DFT results

A Ga atom (with a share of the trapped electrons; neighbours O at 1.88, 1.99, 2.09 and 2.12 Å; nearest metal Ga at 2.52 Å; 2.5 Å from the defect) at interstitial H (charge -1; as a hydroxyl; nearest metals Ga at 2.4 Å, Ga at 2.5 Å, Ga at 2.6 Å, Ga at 2.8 Å and Zn at 3.0 Å) in amorphous oxide of Ga and Zn in the atomic ratio 2:1 was studied in DFT-r2SCAN (remark: such values missed their lab check; a learned potential made the glass; metals trap two of the electrons; includes a lasting rearrangement of the glass), where its ⁷¹Ga quadrupole coupling C_Q (eQV_zz/h) equals -22.8 MHz and its quadrupolar asymmetry parameter ηQ equals 0.38.